First-principles data

At the r2SCAN+rVV10 level, orthorhombic La₂Sc₂O₄SeS (Amm2) (remark: doubtful: it includes the strain energy of another functional's geometry) shows a ΔE_mix vs. Cmcm LaScO₂Se and Cmcm LaScO₂S of 2.724 meV/atom.